## non-crystalline In-Ga oxide of metal composition In:Ga = 1:5, O atom (bonded to 3 Ga; 3.91 Å from the defect) at an O vacancy (charge 0; the missing O was bonded to 3 Ga; nearest metals Ga at 1.5 Å, Ga at 1.8 Å, Ga at 2.4 Å, Ga at 2.9 Å and In at 3.6 Å)
HSE06 on r²SCAN geometries results
remark: such values missed their lab check; a learned potential made the glass
nuclear quadrupole coupling constant C_Q of ¹⁷O: 4.18 MHz